Calculations on B hopping between interstitial positions in Mo1 Si2 (I4/mmm, no. 139) (B at the maximum of the energy profile for [001] diffusion, with 6 Si and 2 Mo as neighbors) with r2SCAN meta-GGA yield a shortest B-Si distance of 1.97 Å, a shortest B-Mo distance of 2.02 Å, a distance of B from the nearest ideal Si site of 1.68 Å and a length of B's hop of 1.92 Å.